Computed values

r2SCAN+rVV10 predicts that CuInGe₂N₄ (I4̄) has a magnetic moment of 0.00 μB per atom.
r2SCAN gives Li₂PtAl (F4̄3m) a magnetic moment of 0.00 μB per atom.
r2SCAN gives CoBe₈Ga (R3̄m) (remark: the magnetic order is undecided) a magnetic moment of 0.06 μB per atom.
rev-vdW-DF2 gives palladium diphosphide (PdP₂) (Cmce) a magnetic moment of 0.00 μB per atom.